Q: What does DFT (r2SCAN) give for Cu<sub>2</sub>PtSi (space group Imm2, orthorhombic)?
A: The optical absorption per unit volume of a small spherical particle in water between 400 and 700 nm is 19 μm²/μm³ and the optical absorption per unit volume of a small spherical particle in water between 700 and 1350 nm is 5.1 μm²/μm³.

Q: What does DFT (r2SCAN) give for Ca<sub>2</sub>Pd<sub>2</sub>Sn (space group C2/c, monoclinic)?
A: The optical absorption per unit volume of a small spherical particle in water between 400 and 700 nm is 28 μm²/μm³ and the optical absorption per unit volume of a small spherical particle in water between 700 and 1350 nm is 5.8 μm²/μm³.

Q: What does DFT (r2SCAN) give for Gd<sub>2</sub>Cu<sub>2</sub>Tl (space group Cmmm, orthorhombic)?
A: The optical absorption per unit volume of a small spherical particle in water between 400 and 700 nm is 20 μm²/μm³ and the optical absorption per unit volume of a small spherical particle in water between 700 and 1350 nm is 7.0 μm²/μm³.

Task: estimate the DFT (r2SCAN) result for ZrPd5P (space group P4/mmm).
Answer: optical absorption per unit volume of a small spherical particle in water between 400 and 700 nm 13 μm²/μm³ and optical absorption per unit volume of a small spherical particle in water between 700 and 1350 nm 3.0 μm²/μm³

Q: What does DFT (r2SCAN) give for CaAg5Al7 (space group Imm2)?
A: The optical absorption per unit volume of a small spherical particle in water between 400 and 700 nm is 9.8 μm²/μm³ and the optical absorption per unit volume of a small spherical particle in water between 700 and 1350 nm is 3.7 μm²/μm³.

Q: What does DFT (r2SCAN) give for TaPd12Ga3 (space group P4/mmm)?
A: The optical absorption per unit volume of a small spherical particle in water between 400 and 700 nm is 12 μm²/μm³ and the optical absorption per unit volume of a small spherical particle in water between 700 and 1350 nm is 3.1 μm²/μm³.

Q: What does DFT (r2SCAN) give for Y<sub>6</sub>Mg<sub>5</sub>Ga (space group Cmmm, orthorhombic)?
A: The optical absorption per unit volume of a small spherical particle in water between 400 and 700 nm is 18 μm²/μm³ and the optical absorption per unit volume of a small spherical particle in water between 700 and 1350 nm is 6.0 μm²/μm³.

Q: What does DFT (r2SCAN) give for Sr<sub>3</sub>Zn<sub>3</sub>Ge<sub>2</sub> (space group Cmcm, orthorhombic)?
A: The optical absorption per unit volume of a small spherical particle in water between 400 and 700 nm is 19 μm²/μm³ and the optical absorption per unit volume of a small spherical particle in water between 700 and 1350 nm is 6.1 μm²/μm³.

Q: What does DFT (r2SCAN) give for CaIn3 (space group P63/mmc)?
A: The optical absorption per unit volume of a small spherical particle in water between 400 and 700 nm is 13 μm²/μm³ and the optical absorption per unit volume of a small spherical particle in water between 700 and 1350 nm is 2.1 μm²/μm³.

Task: estimate the DFT (r2SCAN) result for Y3Pd7As4 (space group C2/m).
Answer: optical absorption per unit volume of a small spherical particle in water between 400 and 700 nm 15 μm²/μm³ and optical absorption per unit volume of a small spherical particle in water between 700 and 1350 nm 6.9 μm²/μm³

Q: What does DFT (r2SCAN) give for ScZrNiRu (space group F-43m)?
A: The optical absorption per unit volume of a small spherical particle in water between 400 and 700 nm is 14 μm²/μm³ and the optical absorption per unit volume of a small spherical particle in water between 700 and 1350 nm is 6.6 μm²/μm³.

Task: estimate the DFT (r2SCAN) result for Ba<sub>2</sub>Pd<sub>2</sub>Si (space group Fdd2, orthorhombic).
Answer: optical absorption per unit volume of a small spherical particle in water between 400 and 700 nm 21 μm²/μm³ and optical absorption per unit volume of a small spherical particle in water between 700 and 1350 nm 4.5 μm²/μm³

Task: estimate the DFT (r2SCAN) result for La<sub>4</sub>IrIn<sub>3</sub> (space group P4/mmm, tetragonal).
Answer: optical absorption per unit volume of a small spherical particle in water between 400 and 700 nm 18 μm²/μm³ and optical absorption per unit volume of a small spherical particle in water between 700 and 1350 nm 5.8 μm²/μm³

Q: What does DFT (r2SCAN) give for La<sub>3</sub>NiZn (space group C2/m, monoclinic)?
A: The optical absorption per unit volume of a small spherical particle in water between 400 and 700 nm is 15 μm²/μm³ and the optical absorption per unit volume of a small spherical particle in water between 700 and 1350 nm is 3.8 μm²/μm³.

Q: What does DFT (r2SCAN) give for CuAu2Ga2 (space group Cmc21)?
A: The optical absorption per unit volume of a small spherical particle in water between 400 and 700 nm is 13 μm²/μm³ and the optical absorption per unit volume of a small spherical particle in water between 700 and 1350 nm is 3.1 μm²/μm³.

Q: What does DFT (r2SCAN) give for MgPd<sub>4</sub>Cu (space group C2/m, monoclinic)?
A: The optical absorption per unit volume of a small spherical particle in water between 400 and 700 nm is 21 μm²/μm³ and the optical absorption per unit volume of a small spherical particle in water between 700 and 1350 nm is 5.3 μm²/μm³.

Q: What does r2SCAN+rVV10 give for Zr4CTe5 (space group C2/m)?
A: The optical absorption per unit volume of a small spherical particle in water between 400 and 700 nm is 13 μm²/μm³ and the optical absorption per unit volume of a small spherical particle in water between 700 and 1350 nm is 7.1 μm²/μm³.

Q: What does r2SCAN+rVV10 give for HfZr<sub>2</sub>Bi<sub>3</sub> (space group Cmcm, orthorhombic)?
A: The optical absorption per unit volume of a small spherical particle in water between 400 and 700 nm is 11 μm²/μm³ and the optical absorption per unit volume of a small spherical particle in water between 700 and 1350 nm is 4.0 μm²/μm³.

Q: What does DFT (r2SCAN) give for Fe<sub>5</sub>Ni<sub>2</sub> (space group I4/mmm, tetragonal)?
A: The optical absorption per unit volume of a small spherical particle in water between 400 and 700 nm is 15 μm²/μm³ and the optical absorption per unit volume of a small spherical particle in water between 700 and 1350 nm is 5.3 μm²/μm³.

Q: What does DFT (r2SCAN) give for Hf<sub>2</sub>RuAu<sub>6</sub> (space group C2/m, monoclinic)?
A: The optical absorption per unit volume of a small spherical particle in water between 400 and 700 nm is 12 μm²/μm³ and the optical absorption per unit volume of a small spherical particle in water between 700 and 1350 nm is 4.7 μm²/μm³.

Q: What does DFT (r2SCAN) give for Ti2V4Al3C3 (space group C2/c)?
A: The optical absorption per unit volume of a small spherical particle in water between 400 and 700 nm is 12 μm²/μm³ and the optical absorption per unit volume of a small spherical particle in water between 700 and 1350 nm is 6.1 μm²/μm³.

Task: estimate the DFT (r2SCAN) result for Rh<sub>4</sub>Ge<sub>3</sub>P (space group Pm, monoclinic).
Answer: optical absorption per unit volume of a small spherical particle in water between 400 and 700 nm 10 μm²/μm³ and optical absorption per unit volume of a small spherical particle in water between 700 and 1350 nm 3.6 μm²/μm³

Task: estimate the DFT (r2SCAN) result for ScMgPd2Al4 (space group Amm2).
Answer: optical absorption per unit volume of a small spherical particle in water between 400 and 700 nm 16 μm²/μm³ and optical absorption per unit volume of a small spherical particle in water between 700 and 1350 nm 5.8 μm²/μm³

Task: estimate the DFT (r2SCAN) result for Ba<sub>2</sub>Pd<sub>2</sub>Ga<sub>3</sub> (space group C2/m, monoclinic).
Answer: optical absorption per unit volume of a small spherical particle in water between 400 and 700 nm 21 μm²/μm³ and optical absorption per unit volume of a small spherical particle in water between 700 and 1350 nm 7.2 μm²/μm³